Crystal; Symmetry; System; Functional; Energy relative to the unstrained cell [meV/atom]; Uniaxial stress, positive in tension [GPa]
Mg3FeSi2O8; Pmc21; +2.25% [010] uniaxial strain; SevenNet-0 (machine-learned potential); 3.650; 4.803